First-principles data

SrW2O6 in C2/m, -1% biaxial strain in the (001) plane by BLYP → cell volume per atom 14.8 Å³ per atom